We ran a mean-field microkinetic model on rev-vdW-DF2 (worse than guessing on published processes) on thermal ALD of Ir on Ir(111) from Ir(hfac)(CO)2, then N2O (doses: 10 Pa for 2 s then 100 Pa for 10 s, with 5 s purges, hfac: hexafluoroacetylacetonate) (remark: this model missed its lab check; the model has no sink for the precursor's carbon, so any that stays limits growth; self-limited growth; the outcome rests on a by-product's vapour pressure, which is very unsure) and found that its net Ir growth per cycle (400 °C) is 0.91 atoms/nm².